Computed values

HSE06 predicts that ScCo2Al (Pm-3m) has a DOS within ~0.4 eV of E_F of 0.296 states/eV per atom.
LDA predicts that Cr2AgS4 (I41/amd) has a DOS within ~0.4 eV of E_F of 0.445 states/eV per atom, a degree of spin polarisation around E_F of 79.24 % and a largest atomic spin magnetic moment of 2.947 Bohr magnetons.
r2SCAN+SOC gives Ag5Cu4 (R3) a DOS within ~0.4 eV of E_F of 0.274 states/eV per atom.
PBEsol gives Pd at the Rh position (Pd_Rh) in Sr2Rh2Ga3 (C2/m) (site fraction 1/8) (remark: doubtful: the cells may differ in a second way, such as a distortion that only some of them made, so their differences needn't come from the stated change) a DOS within ~0.4 eV of E_F of 0.434 states/eV per atom.